Computed values

When Pt₂Si₃W in Pmc2₁ is calculated with r2SCAN, the C11 is 338 GPa, the C12 is 168 GPa, the C13 is 145 GPa, the C22 is 371 GPa, the C23 is 108 GPa and the C33 is 387 GPa.
When C₁₂H₁₄BiBr₅N₂ in P2₁/c is calculated with r2SCAN+rVV10, the C44 is 2.5 GPa, the C55 is 9.4 GPa, the C66 is 2.6 GPa, the C15 is -4.2 GPa, the C25 is -4.7 GPa and the C35 is 0.7 GPa.
We ran r2SCAN on Ca2Ir2Ge2C in C2/m and found that its C11 is 179 GPa, its C12 is 53.9 GPa, its C13 is 33.5 GPa, its C22 is 178 GPa, its C23 is 68.0 GPa and its C33 is 139 GPa.
When La₄MgZn₅ in P4/mmm is calculated with r2SCAN, the C11 is 63.9 GPa, the C12 is 39.3 GPa, the C13 is 39.7 GPa, the C33 is 77.2 GPa, the C44 is 23.3 GPa and the C66 is 36.9 GPa.